Within MS2, Hg3PbTe4 (Pm-3m) (remark: doubtful: the cell and its end members may not have kept one structure) is found to have an energy relative to the composition-weighted average of PbTe and HgTe in their Fm-3m forms of 46.69 meV per atom. Within PBEsol, Cs2SnF6 (Fm-3m) is found to have a direction-averaged optical dielectric constant of 2.134, a static refractive index n(0) averaged over directions of 1.461 and an extraordinary minus ordinary refractive index of 0.000.